r²SCAN predicts that Cd2ZnTe3 (Imm2) has a shear modulus of 17 GPa and a Young's modulus of 45 GPa.
r²SCAN gives Sc2Rh3Ga (R-3m) a mean energy of a set of vacancies of 1.64 eV.
r²SCAN predicts that Sc2CoGeSi (C2/m) (remark: the magnetic order is undecided) has a magnetic moment of 0.00 μB/atom.
PBEsol gives ThOs2Ge2 (I4/mmm) a bulk modulus of 183 GPa.